formula & symmetry & system & functional & remark & result & experiment \\
\hline
monoclinic InGaS$_3$ & C2/m, no. 12 & -0.5% biaxial strain in the (001) plane & r2SCAN & doubtful & harmonic average of the effective mass of holes over crystal directions 1.027 m0 & - \\
monoclinic Li$_2$GaBO$_4$ & C2/m, no. 12 & - & LDA & doubtful & harmonic average of the effective mass of holes over crystal directions 2.496 m0 & - \\
orthorhombic Y$_3$In$_5$N$_8$ & Cmm2, no. 35 & on the lattice of Y3Sc5N8 & PW91 & doubtful & harmonic average of the effective mass of holes over crystal directions 0.632 m0 & - \\
rhombohedral LaBiAl$_2$O$_6$ & R32, no. 155 & -1.5% biaxial strain in the (0001) plane & PBE & doubtful & harmonic average of the effective mass of holes over crystal directions 2.012 m0 & - \\
trigonal In$_3$ScAl$_2$N$_6$ & P31m, no. 157 & - & AM05 & - & harmonic average of the effective mass of holes over crystal directions 0.555 m0 & - \\
orthorhombic GeSnO$_4$ & Cmmm, no. 65 & - & PBE & - & harmonic average of the effective mass of holes over crystal directions 1.422 m0 & - \\
Ag3SI & R3 & - & vdW-DF-cx & - & harmonic average of the effective mass of holes over crystal directions 0.877 m0 & - \\
monoclinic In$_2$GaAlN$_4$ & Cm, no. 8 & - & PBE & - & harmonic average of the effective mass of holes over crystal directions 0.290 m0 & - \\
orthorhombic InGa$_2$PAs$_2$ & Imm2, no. 44 & -2% biaxial strain in the (001) plane & LDA & - & harmonic average of the effective mass of holes over crystal directions 0.072 m0; strain energy E$_s$ 6.622 meV per atom; mean in-plane stress (negative in compression) -2.340 GPa & - \\
monoclinic Ge$_4$SSe$_2$Te & Pm, no. 6 & -0.5% uniaxial strain along [010] & rev-vdW-DF2 & - & harmonic average of the effective mass of holes over crystal directions 0.827 m0; strain energy E$_s$ 0.096 meV per atom; uniaxial stress (+ tensile, − compressive) -0.253 GPa & - \\
Pb2HgI6 & P3m1 & - & GLLB-SC & - & harmonic average of the effective mass of holes over crystal directions 0.933 m0 & - \\
orthorhombic Ga$_2$AlN$_3$ & Immm, no. 71 & +1% uniaxial strain along [001], other dimensions held & optB88-vdW & - & harmonic average of the effective mass of holes over crystal directions 0.596 m0 & - \\
Sn3Ge3N8 & C2 & +1% uniaxial strain along [100], other dimensions held & PBE & doubtful & harmonic average of the effective mass of holes over crystal directions 1.573 m0 & - \\
orthorhombic IF$_3$ (iodine(III) fluoride) & Cmc2$_1$, no. 36 & +3% shear strain between [001] and [010] & rev-vdW-DF2 & - & harmonic average of the effective mass of holes over crystal directions 1.436 m0; strain energy E$_s$ 0.438 meV per atom; τ 0.272 GPa & - \\
SnCdS$_2$ & - & sheet & PBEsol & - & harmonic average of the effective mass of holes over crystal directions 0.608 m0 & - \\
wurtzite AlSb & P63mc & - & GLLB-SC & - & harmonic average of the effective mass of holes over crystal directions 0.254 m0 & AlSb (F-43m): hole mass = 0.4 m_e \\